First-principles data

[DFT-r2SCAN] Mg₂Pb₅Se₂Te₅ [No. 160]: enthalpy of formation = -0.6 eV atom⁻¹
[PET-OMat-S (machine-learned potential)] Rb₂Pt₄SeS₅ [No. 8]: enthalpy of formation = -0.7 eV atom⁻¹
[DFT-HSE06] BaCa2InO4F [I4/mcm]: enthalpy of formation = -2.7 eV atom⁻¹
[MS0] SnTiO₃ [No. 87] (remark: doubtful: it includes the strain energy of another functional's geometry): enthalpy of formation = -2.5 eV atom⁻¹